DFT results

- Co2FeSi (Fm-3m), Mg substituting for Fe, 1 in 8: DFT-r2SCAN density of electronic states g(E) within roughly 0.4 eV on either side of the Fermi level 0.153 states/eV per atom, spin polarization P close to the Fermi level 84.85 %, net spin magnetic moment per cell 42 μB, maximum site-projected spin moment 3.144 μB
- Ti3Nb3Al10 (Cmmm), neutral Al vacancy (next to 6 Al, 2 Nb and 4 Ti), 32-atom cell: DFT-PBEsol density of electronic states g(E) within roughly 0.4 eV on either side of the Fermi level 0.589 states/eV per atom
- CaFe4Sb12 (Im-3), neutral Ca interstitial, 34-atom cell: r²SCAN+rVV10 (remark: doubtful) density of electronic states g(E) within roughly 0.4 eV on either side of the Fermi level 0.376 states/eV per atom, spin polarization P close to the Fermi level 6.98 %, net spin magnetic moment per cell 0.853 μB, maximum site-projected spin moment 1.181 μB
- Ba3SrAu4 (Im-3m), neutral Au vacancy, 32-atom cell: HSE12s density of electronic states g(E) within roughly 0.4 eV on either side of the Fermi level 0.677 states/eV per atom
- Cu$_2$MgO$_4$ (#74), nitrogen replacing oxygen (next to 2 Cu and 2 Mg), 12.5% N doping: optB86b-vdW (remark: doubtful: the run may have ended in a false, metastable or unconverged electronic or spin state) density of electronic states g(E) within roughly 0.4 eV on either side of the Fermi level 0.779 states/eV per atom, net spin magnetic moment per cell 0.000 μB, maximum site-projected spin moment 0.000 μB
- UB$_{12}$ (#225): HISS density of electronic states g(E) within roughly 0.4 eV on either side of the Fermi level 0.162 states/eV per atom
- Zn$_2$CoSc$_3$ (#123): BEEF-vdW density of electronic states g(E) within roughly 0.4 eV on either side of the Fermi level 0.738 states/eV per atom, spin polarization P close to the Fermi level 2.77 %, maximum site-projected spin moment 0.859 μB
- Fe$_3$ZrGe$_2$ (#194), nickel replacing iron (14-fold site), 1 out of 18: DFT-PBEsol density of electronic states g(E) within roughly 0.4 eV on either side of the Fermi level 0.668 states/eV per atom, spin polarization P close to the Fermi level -11.28 %, net spin magnetic moment per cell 22.31 μB, maximum site-projected spin moment 2.564 μB
- Al$_6$Pd$_4$Ca (#187), neutral aluminum self-interstitial, calculated in a cell of 33 atoms: AM05 density of electronic states g(E) within roughly 0.4 eV on either side of the Fermi level 0.324 states/eV per atom
- Ag$_3$Mg (#12), neutral silver vacancy (site 1 of 3), calculated in a cell of 32 atoms: MVS density of electronic states g(E) within roughly 0.4 eV on either side of the Fermi level 0.255 states/eV per atom
- SnW$_2$NbS$_8$ (#156): r²SCAN+rVV10 density of electronic states g(E) within roughly 0.4 eV on either side of the Fermi level 0.226 states/eV per atom
- Sr2PdZn (R3m), neutral Pd-on-Zn antisite, 28-atom cell: vdW-DF2 density of electronic states g(E) within roughly 0.4 eV on either side of the Fermi level 0.619 states/eV per atom
- triclinic WCuO$_4$, rhodium replacing copper, 1 out of 4: DFT-PBEsol (remark: not the ground state) density of electronic states g(E) within roughly 0.4 eV on either side of the Fermi level 0.355 states/eV per atom, spin polarization P close to the Fermi level -59.58 %, net spin magnetic moment per cell 2 μB, maximum site-projected spin moment 0.492 μB
- Ru$_2$LaGeN (#63), neutral ruthenium vacancy, calculated in a cell of 30 atoms: optB88-vdW density of electronic states g(E) within roughly 0.4 eV on either side of the Fermi level 0.560 states/eV per atom
- Ga3Bi2SbSe6Te3 (P31m): HSE06+D3(BJ) density of electronic states g(E) within roughly 0.4 eV on either side of the Fermi level 0.045 states/eV per atom
- AlNiLa (#14), silicon replacing aluminum, 1 out of 8: DFT-HSE06 density of electronic states g(E) within roughly 0.4 eV on either side of the Fermi level 0.422 states/eV per atom
- InPt$_2$Mg (#123), mercury replacing indium, 1 out of 8: SG4 density of electronic states g(E) within roughly 0.4 eV on either side of the Fermi level 0.258 states/eV per atom
- rutile-type RuO$_2$, nitrogen replacing oxygen, 25% N doping: r²SCAN+rVV10 density of electronic states g(E) within roughly 0.4 eV on either side of the Fermi level 0.779 states/eV per atom
- Sn$_2$AsTe (#160), germanium replacing arsenic, 1 out of 7: DFT-r2SCAN density of electronic states g(E) within roughly 0.4 eV on either side of the Fermi level 0.418 states/eV per atom
- HfTi4Te10 (P-3m1), neutral Ti-on-Te antisite (site 4 of 5), 45-atom cell: r²SCAN+D3(BJ)-ATM density of electronic states g(E) within roughly 0.4 eV on either side of the Fermi level 0.587 states/eV per atom
- Pt$_3$Sr (#12): DFT-HSE06 density of electronic states g(E) within roughly 0.4 eV on either side of the Fermi level 0.447 states/eV per atom
- In$_3$NiY$_3$Si$_2$ (#157), neutral silicon self-interstitial, calculated in a cell of 27 atoms: r²SCAN+SOC density of electronic states g(E) within roughly 0.4 eV on either side of the Fermi level 0.440 states/eV per atom
- YbNi2 (Fd-3m): DFT-r2SCAN density of electronic states g(E) within roughly 0.4 eV on either side of the Fermi level 4.808 states/eV per atom
- W$_3$Si$_5$C$_8$ (#8), neutral tungsten vacancy (site 3 of 3), calculated in a cell of 32 atoms: optPBE-vdW density of electronic states g(E) within roughly 0.4 eV on either side of the Fermi level 0.181 states/eV per atom
- Ti$_3$Ta$_2$Zr$_3$Si$_8$ (#6), neutral titanium vacancy (site 3 of 3), calculated in a cell of 32 atoms: DFT-HSE06 density of electronic states g(E) within roughly 0.4 eV on either side of the Fermi level 0.333 states/eV per atom
- Ga$_2$AuPt (#164), silicon replacing gallium, 16.7% Si doping: HISS density of electronic states g(E) within roughly 0.4 eV on either side of the Fermi level 0.321 states/eV per atom
- CuPt$_8$ (#139): LDA (VWN) density of electronic states g(E) within roughly 0.4 eV on either side of the Fermi level 1.303 states/eV per atom
- Ta$_2$Si (#140), bismuth replacing silicon, 1 out of 8: optB88-vdW density of electronic states g(E) within roughly 0.4 eV on either side of the Fermi level 0.632 states/eV per atom
- Mg4Pd3 (R-3): vdW-DF3-opt1 (remark: doubtful) density of electronic states g(E) within roughly 0.4 eV on either side of the Fermi level 0.389 states/eV per atom
- Ag8CuIn3 (P3m1): DFT-r2SCAN density of electronic states g(E) within roughly 0.4 eV on either side of the Fermi level 0.277 states/eV per atom
- IrBa$_2$O$_6$ (#225): r²SCAN+SOC density of electronic states g(E) within roughly 0.4 eV on either side of the Fermi level 0.513 states/eV per atom
- Zn$_2$Rh$_4$MgGe (#123): DFT-HSE06 density of electronic states g(E) within roughly 0.4 eV on either side of the Fermi level 0.249 states/eV per atom